{"compound": "amorphous InGaZnO4 of low density (5.53 g/cm³)", "system": "Ga atom (bonded to 4 O at 1.78 to 1.97 Å), defect-free, quenched sample 8", "method": "r²SCAN with semicore states", "remark": "such values missed their lab check; a learned potential made the glass; the sign means little, as η is near 1", "C_Q(⁷¹Ga) [MHz]": -23.2}